GGA-PBEsol run on Mg3STe2 [P3m1, No. 156], (11-20) slab, 6.5 Å thick finished: electron affinity = 3.31 eV
DFT-LDA run on alpha-tin monoxide, sheet, 2L finished: electron affinity = 3.83 eV; vs expt.: SnO (P4/nmm): electron affinity = 3.8 eV (printed film about 4 nm thick, UPS)
HSE06@PBE run on gamma-alane, (010) slab, 11.0 Å thick finished: electron affinity = 2.99 eV
HSE06@PBE run on 3R-tungsten disulfide, sheet, 2L (remark: doubtful) finished: electron affinity = 3.57 eV
GGA-PBEsol run on Mg4Se3Te [Cm, No. 8], (010) slab, 8.6 Å thick finished: electron affinity = 3.50 eV
PBE+D3 run on BrCdI [P3m1, No. 156], sheet, layer count 1 (remark: doubtful) finished: electron affinity = 3.94 eV
AM05 run on Al4PAs2Sb [R3m], (11-20) surface, 4.1 Å film finished: electron affinity = 3.48 eV
GGA-PBEsol run on boron nitride [F-43m, No. 216], (110) slab, 12.7 Å thick finished: electron affinity = 4.28 eV; vs expt.: BN (cubic, F-43m): electron affinity = -0.3 eV
GGA-PBE run on Ba2LaNbO6 [C2/m, No. 12], (010) slab, 9.2 Å thick finished: electron affinity = 2.91 eV
HSE06@PBE run on wurtzite cadmium selenide [P63mc, No. 186], (11-20) slab, 4.3 Å thick finished: electron affinity = 3.48 eV; vs expt.: CdSe (P63mc): electron affinity = 4.95 eV (approximate value)
RPBE run on 4H-zinc sulphide [P63mc, No. 186], (11-20) slab, 5.8 Å thick finished: electron affinity = 3.02 eV; vs expt.: ZnS (phase not stated): electron affinity = 3.82 eV (300 K)
r²SCAN run on SeTeW, sheet (remark: doubtful) finished: electron affinity = 4.08 eV
GGA-PBEsol run on zirconium titanate [I-4m2, No. 119], (100) slab, 5.8 Å thick finished: electron affinity = 4.03 eV
DFT-LDA run on molybdenum dibromide dioxide [Cc, No. 9], sheet, layer count 1 finished: electron affinity = 5.88 eV
revPBE run on AsNbPTa [Imm2, No. 44], (010) slab, 3.4 Å thick finished: electron affinity = 4.74 eV
GGA-PBEsol run on As2In3N [P3m1, No. 156], (11-20) slab, 4.0 Å thick finished: electron affinity = 3.84 eV
rSCAN run on CdI2, Ga substituting for Cd in a sheet, 1 in 12 finished: electron affinity = 5.23 eV
r²SCAN run on rutile tin dioxide, (100) slab, 4.8 Å thick finished: electron affinity = 6.08 eV; vs expt.: SnO2 (P42/mnm): electron affinity = 4.45 eV
HSE run on C2PbSi [P3m1, No. 156], (11-20) slab, 3.4 Å thick finished: electron affinity = 3.98 eV
GGA-PBE run on sodium tantalate [Cmcm, No. 63], (100) slab, 3.6 Å thick finished: electron affinity = 3.65 eV
HSEsol run on Al3InP2Sb2 [Cm, No. 8], (010) slab, 8.4 Å thick finished: electron affinity = 3.95 eV
r²SCAN run on SnSiO4 [Cmmm], (010) surface, 13.0 Å film finished: electron affinity = 5.76 eV
GGA-PBEsol run on TaNbO5 [Pmn21], (100) surface, 5.7 Å film finished: electron affinity = 3.76 eV
PBEsol+D3(BJ) run on CuKS2 [Cmcm, No. 63], (100) slab, 13.5 Å thick finished: electron affinity = 4.36 eV